Computed values

monoclinic (P21/c) HfO2 with Ca on 3.12% of the cation sites and compensating vacancies on 1.56% of the O sites, clamped to the polar phase's (001) plane at -3% biaxial strain, in its own lowest orientation, one quasi-random Hf31CaO63 cell
functional: r²SCAN
remark: not checked against measurements
mean static dielectric constant at fixed strain: 16.5
ε_⊥ at constant strain (long axis ∥ film normal, twofold axis in the film plane): 14.5
ε_∞ (mean): 4.54
lowest principal static κ at fixed strain: 14.0
ε_2^S (static, ε_1^S ≤ ε_2^S ≤ ε_3^S, principal values): 17.3
largest eigenvalue of the static dielectric tensor at fixed strain: 18.1

4H-polytype SiC(000-1) otherwise covered by H, reaction SiH4(g) → SiH3* + H* (dissociative adsorption) at two neighbouring top atoms (bare C and bare C), 0.98 nm² cell
functional: r²SCAN+rVV10
remark: its electronic state is in doubt
ZPE contribution to the surface reaction barrier E_a, referenced to the adsorbed reactant: -0.05 eV
zero-point vibrational contribution to the energy of the activated complex, relative to the separated reactants: -0.02 eV

monoclinic HfO2 (P21/c), C on O's site next to a vacancy of O, charge -1, spin 1/2, on the O site with 4 Hf at a mean 2.20 Å and the O site with 3 Hf at a mean 2.08 Å, about C1 symmetry, nucleus: Hf with 7 O at 2.05 to 2.26 Å, 3.37 Å from the atom with the most spin
functional: PBEsol on HSE06 geometries
remark: hardly checked against measurements for such a metal; the orbital term is left out, and may be large; the isotropic part lacks core polarization
A_iso(¹⁷⁷Hf): 21.1 MHz
¹⁷⁷Hf dipolar HFC A_dip (A∥ = A_iso + 2A_dip): 0.45 MHz

β-phase Si3N4 (0001) surface with areal densities of 6.0 NH2/nm² and 6.0 NH/nm², band of the rock of NH2 bonded to Si (one mode per cell) at the reacting site after the step N-MoCl4* + NH3 → N-MoCl3(NH2)* + HCl (earlier: MoCl5 binds at N-H and loses Cl as HCl; one surface proton had also moved), 1.5 nm² cell
functional: r²SCAN+rVV10
remark: not checked against measurements; the product may have lower forms; less sure, as it couples to atoms that were held
IR intensity per cell with the field normal to the surface: 0.3 km/mol

gaseous SnBrI, name: bromoiodotin
functional: r²SCAN-D4//ωB97X-D3(BJ)
remark: not checked against measurements
vertical IP: 9.04 eV
adiabatic ionisation potential (AIP): 8.96 eV
adiabatic electron affinity E_ea: 1.86 eV

(111) face of silicon with one hydrogen atom chemisorbed on every outermost atom, reaction Si-H* + AlCl3 → Si-AlCl2* + HCl (ligand exchange on a hydrogen-ended surface), 1.15 nm² cell
functional: transition-state theory on HSE06-D3(BJ)//r²SCAN+rVV10 with a CCSD(T) cluster correction
remark: not checked against measurements
log10 reaction rate (s⁻¹ per free site, from the gas, 1 Torr, 100 °C): -13.0
log10 reaction rate (s⁻¹ per free site, from the gas, 1 Torr, 200 °C): -9.8
log10 reaction rate (s⁻¹ per free site, from the gas, 1 Torr, 300 °C): -7.8
log10 reaction rate (s⁻¹ per free site, from the gas, 1 Torr, 400 °C): -6.3
decadic logarithm of the unimolecular rate constant (s⁻¹) for reaction of the adsorbed complex at 100 °C: -10.7
decadic logarithm of the unimolecular rate constant (s⁻¹) for reaction of the adsorbed complex at 200 °C: -5.8

the aqueous cleavage of the In-O bond of In(OH)2(H2O)-OIn(OH)2(H2O) (a cluster model of In2O3) by HF2⁻ with NH4⁺, 3 further explicit waters, etchant at 1 mol/L, its parts already together, a path on which the metal first binds the new group
functional: ωB97M-V/C-PCM//B3LYP-D4
remark: this method missed its lab check; the change with temperature is unreliable; rough, as its top isn't a saddle; the metal has fewer neighbors than in many solids, so may react far more easily than its film; the metal may hold too few waters; ωB97M-V's barriers on metals are below measured ones; forms with a further bridge, which can be much lower, were left out
log₁₀(k_TST/s⁻¹) per bond (80 °C, [preassociated etchant] = 1 M): 4.2

OH-terminated amorphous SiO2 (4.1 OH nm⁻²), reaction O-H* + SiH(NMe2)3 → O-SiH(NMe2)2* + HNMe2 (SiH(NMe2)3 = tris(dimethylamino)silane) at a full inhibitor layer of (dimethylamino)trimethylsilane (bound by SiMe3(NMe2) + H* → SiC3H9* + C2H7N; 2.8 per nm²), less one molecule per cell,, 1.45 nm² cell
functional: optB88-vdW//r²SCAN+rVV10
remark: not checked against measurements; one patch of a glass that a learned potential made; the by-product is still bonded; the slab has a lower form
ΔE (separated reactants → intermediate with by-product still attached): -0.24 eV

bare, unpassivated (100) MgO, C atom (bonded to 3 H and C) of intact adsorbed acetic acid, coverage 0.71 per nm²
functional: HSE06 ΔSCF on r²SCAN+rVV10 geometries
remark: at best metastable, as a reacted form is lower
C 1s binding energy (referenced to the vacuum level of the adsorbate-free surface, calibrated to one measured line): 290.98 eV

gaseous SnH3(NiPr2), name: (diisopropylamido)trihydridotin
functional: ωB97X-D3(BJ)
ZPVE: 5.902 eV

the gas-phase dissociation Ru(allyl)I(CO)3⁺ → RuI(CO)3 + allyl⁺
functional: ωB97M-V//ωB97X-D3(BJ)
remark: not checked against measurements
D(0 K): 2.59 eV

monoclinic InGaZnO4 (IGZO) (No. 10), phosphorus atom occupying an oxygen lattice site, with its cations ordered, on the O site with 3 In + 1 Zn neighbours at a mean 2.12 Å, net spin 0 μB at charge +7 and 1 μB at charge +6, in a metastable form at charge +6
functional: DD-r²SCAN
remark: it has rearranged away from the named sites; one charge is never the lowest (negative U); an unsure charge correction; such values missed their lab check
structural relaxation energy of the q = +7 state from the atomic positions of the q = +6 state: 1.34 eV
Huang–Rhys factor for lattice relaxation after the charge-state change +6 → +7, evaluated in charge state +7: 64
ħΩ (charge +7, +7/+6 configuration coordinate): 18 meV
ħΩ (charge +6, +7/+6 configuration coordinate): 18 meV
PL band width W(0 K) for hole capture by the +6 state: 0.46 eV